DFT results

BaTiMnAs2O (Pmmm) | WC | density of states N(E) averaged over approximately E_F ± 0.4 eV 0.541 states/eV per atom | spin polarisation in the vicinity of the Fermi level -5.42 % | largest single-site spin moment (m_max) 3.179 Bohr magnetons
ordered Mg0.75Zn0.25O (Cmmm), external pressure of 8 GPa | PBEsol (remark: without LO-TO splitting) | highest phonon wavenumber at q = 0 (without LO–TO splitting) 589 cm^-1
ordered Zn0.6Hg0.4Te (R3m) | Stillinger-Weber (force field) | elastic modulus C44 14.47 GPa | ν_VRH 0.338 | isotropic aggregate V_P 3.276 km/s | polycrystalline transverse sound velocity 1.621 km/s | θ_D from elastic constants 173.6 K
NaAlSe2 (C2/c), (001) plane strained biaxially by +1.6% | PET-OMat-S+D3(BJ) (machine-learned potential) (remark: doubtful: it relaxed to a cell whose proportions differ from the given one's by over 8%; without LO-TO splitting) | highest phonon wavenumber at q = 0 (without LO–TO splitting) 409 cm^-1
Cu3AsS4 (P-43m), (111) in-plane biaxial strain of +3%, no out-of-plane cell relaxation | r²SCAN (remark: without LO-TO splitting) | highest phonon wavenumber at q = 0 (without LO–TO splitting) 299 cm^-1
Ba2Lu2O5 (P4/mmm), external pressure of 8 GPa | r²SCAN | static dielectric constant 31.0
gray tin (Sn), ε_[110] = -2%, uniaxial | r²SCAN | crystallographic density D_x 5.622 g/cm³ | average nearest-neighbour interatomic distance 2.829 angstrom | shortest center-to-vertex distance in the Sn coordination polyhedron 2.829 angstrom | longest Sn–X distance (X = first-shell neighbor) 2.842 angstrom | average lateral strain 0.504 % [observed: unstrained Sn (α, Fd-3m): density 5.85 g/cm³]
Ti2RhAl3 (P3m1) | PBEsol | B_0 118 GPa